First-principles data

1. a free-standing (-111) film of 6 cation layers cut from monoclinic (P21/c) HfO2, bare, doped with 2 La for Hf and 1 O vacancy per 44 Å² cell, dopants in the second cation layer: one-shot HSE06 on r2SCAN+rVV10 orbitals and geometries (remark: not checked against measurements; includes a move of the O vacancy to the surface) La dopant formation energy with hexagonal La₂O₃ as source and monoclinic HfO₂ as sink 0.750 eV per La
2. Pca2_1 Hf₀.₅Zr₀.₅O₂ (010) slab in vacuum (6 cation layers), polar axis c, Hf and Zr in alternate planes, 2×1 cell, bare, doped with 1 La for Hf and 1 interstitial H per 53 Å² cell, dopants in the second cation layer: r2SCAN+rVV10 (remark: not checked against measurements) E_sol vs. La₂O₃ (hexagonal, consumed), H₂O (consumed) and HfO₂ (monoclinic, released) -0.995 eV per La, doping-induced change in the vacuum level difference (dopant-side surface minus opposite surface) -0.04 eV
3. a free-standing (001) film of 6 cation layers cut from monoclinic (P21/c) ZrO2, 2×1 cell, bare, doped with 1 La for Zr and 1 interstitial H per 54 Å² cell, dopants in the middle layers: one-shot HSE06 on r2SCAN+rVV10 orbitals and geometries (remark: not checked against measurements) E_sol vs. La₂O₃ (hexagonal, consumed), H₂O (consumed) and ZrO₂ (monoclinic, released) 0.364 eV per La
4. freestanding rutile-type TiO₂ (P42/mnm) nanosheet with (110) faces and a thickness of 6 cation layers, 2×1 surface cell, unpassivated surfaces, 1 La_Ti and 1 F_O co-doping per 38 Å² supercell, dopants in the next-to-outermost cation layer: r2SCAN on r2SCAN+rVV10 geometries (remark: not checked against measurements) solution energy (taking up hexagonal La2O3 and HF and giving off rutile TiO2 and H2O) 0.568 eV per La, doping-induced change in the vacuum level difference (dopant-side surface minus opposite surface) 0.45 eV
5. free-standing fluorite-type CeO₂ (Fm-3m) nanosheet with (111) faces and 6 cation layers, 1×2 lateral cell (102 Å²), no adsorbates, 2 substitutional La at Ce sites and 1 V_O, dopants in the subsurface cation layer: r2SCAN+rVV10 (remark: not checked against measurements) solution energy (taking up hexagonal La2O3 and giving off fluorite CeO2) 0.069 eV per La, doping-induced change in the vacuum level difference (dopant-side surface minus opposite surface) -0.43 eV